First-principles data

1. N2_ad on the mixed Co–Si termination of CoSi(100) already covered by Si adatoms at an areal density of 15.4 nm⁻², 1.17 nm² cell: rev-vdW-DF2 d(N–N) in the adsorbate 1.10 Å